DFT results

Q: What does optB88-vdW//rev-vdW-DF2 give for the reaction RuCp2* → Ru(cyclo[CCHCHCHCH])(Cp)* + H* on Ru(10-15) precovered with 8.9 CO per nm² (1.69 nm² cell) (remark: the same calculation in rev-vdW-DF2 missed its lab check on clean surfaces' barriers; any barrier to entering the layer is left out)?
A: The transition-state energy referenced to the vapor-phase reactant is -0.51 eV.

Q: What does r2SCAN+rVV10//rev-vdW-DF2 give for the reaction H2O* → OH* + H* on Rh(211) precovered with 1.7 hfac per nm² (1.78 nm² cell, hfac: hexafluoroacetylacetonate) (remark: the same calculation in rev-vdW-DF2 missed its lab check on clean surfaces' barriers; the layer has a lower arrangement that the search missed; counts from the reactant's rearranged layer; the search may have missed a lower arrangement of the layer; any barrier to entering the layer is left out; the slab's lower magnetic state isn't used)?
A: The transition-state energy referenced to the vapor-phase reactant is -0.04 eV.

Q: What does rev-vdW-DF2 give for the dissociation of adsorbed MoOF4 into adsorbed MoF4 and O on B-precovered Mo(110) (23.2 B atoms per nm²) (1.12 nm² surface supercell) (remark: this method missed its lab check on clean surfaces' barriers; DFT didn't follow the whole path)?
A: The transition-state energy referenced to the vapor-phase reactant is -0.24 eV and the coverage-induced shift of the transition-state energy from its clean-surface value, both relative to the gas phase is 3.24 eV.

Q: What does rev-vdW-DF2 give for the reaction Ir(EtCp)(cod)* → Ir(cyclo[CCH2CH2CHCHCH2CH2CH])(EtCp)* + H* on Ir(211) precovered with 7.7 O per nm² (1.82 nm² cell, cod: 1,5-cyclooctadiene) (remark: this method missed its lab check on clean surfaces' barriers; the barrier may be too high, as the path starts above the reactants' lowest state; any barrier to entering the layer is left out)?
A: The transition-state energy referenced to the vapor-phase reactant is -0.24 eV.

Q: What does r2SCAN+rVV10//rev-vdW-DF2 give for the reaction SiH3N(CH3)2* → N(CH3)2* + SiH3* on Ru/Si-terminated CsCl-type RuSi(110) precovered with 12.3 F per nm² (0.97 nm² surface supercell) (remark: the same calculation in rev-vdW-DF2 missed its lab check on clean surfaces' barriers; the layer has a lower arrangement that the search missed; the surface itself rearranges; counts from the reactant's rearranged layer; the top may be too high, as its layer is in a higher form than the reactant's; may include a further rebuilding of the surface; only an estimate, as no saddle converged)?
A: The transition-state energy referenced to the vapor-phase reactant is 4.90 eV and the coverage-induced shift of the transition-state energy from its clean-surface value, both relative to the gas phase is 6.08 eV.

Task: estimate the RPBE//rev-vdW-DF2 result for the dissociation of adsorbed WF6 into adsorbed WF5 and F on Cl-covered, Si-terminated tetragonal WSi2(112) (6.4 Cl nm⁻²) (1.24 nm² surface supercell) (remark: the layer has a lower arrangement that the search missed; the surface itself rearranges; may include a further rebuilding of the surface).
Answer: transition-state energy referenced to the vapor-phase reactant 0.87 eV

Q: What does rev-vdW-DF2 give for the reaction AlH3(N(CH3)3)* → AlH2(N(CH3)3)* + H* on Al/Cu-terminated θ-CuAl2(101) (remark: this method missed its lab check; the path may not begin at the reactant's pose; it probably has a faster way to split)?
A: The transition-state energy referenced to the vapor-phase reactant is -0.97 eV.

Q: What does RPBE//rev-vdW-DF2 give for the decomposition of adsorbed SiH2I2 to adsorbed SiHI2 and adsorbed H on silicon-terminated C54 TiSi2(111) with 15.4 preadsorbed fluorine atoms per square nanometer (1.36 nm² surface supercell) (remark: the layer has a lower arrangement that the search missed; the surface itself rearranges; counts from the reactant's rearranged layer; the top may be too high, as its layer is in a higher form than the reactant's; may include a further rebuilding of the surface)?
A: The transition-state energy referenced to the vapor-phase reactant is 1.56 eV.

Q: What does RPBE//rev-vdW-DF2 give for the reaction RhCl(CO)2* → RhCl(CO)* + CO* on Si-terminated MnP-type RhSi(011) (axes b < a < c) precovered with 7.6 Cl per nm² (1.58 nm² surface supercell) (remark: the layer rearranges into a higher form than its reference, and a lower one may exist; any barrier to entering the layer is left out)?
A: The transition-state energy referenced to the vapor-phase reactant is 1.03 eV.

Task: estimate the RPBE//rev-vdW-DF2 result for the reaction Sc(Me-amd)Cp2* → ScCp2* + Me-amd* on Al/Sc-terminated Al3Sc(111) precovered with 6.9 CH3 per nm² (2.03 nm² cell, Me-amd: N,N'-dimethylacetamidinate) (remark: the layer rearranges into a higher form than its reference, and a lower one may exist; DFT didn't follow the whole path).
Answer: transition-state energy referenced to the vapor-phase reactant 4.71 eV

Q: What does rev-vdW-DF2 give for the surface reaction Si3H8_ad → SiH3SiHSiH3_ad + H_ad on Si-terminated NbSi2(10-12) in the presence of 9.1 coadsorbed Cl per nm² (1.53 nm² surface supercell) (remark: this method missed its lab check on clean surfaces' barriers; the layer has a lower arrangement that the search missed; the barrier may be too high, as the path starts above the reactants' lowest state; the surface itself rearranges; the layer rearranges into a higher form than its reference, and a lower one may exist; the search may have missed a lower arrangement of the layer; may include a further rebuilding of the surface)?
A: The transition-state energy referenced to the vapor-phase reactant is 1.63 eV.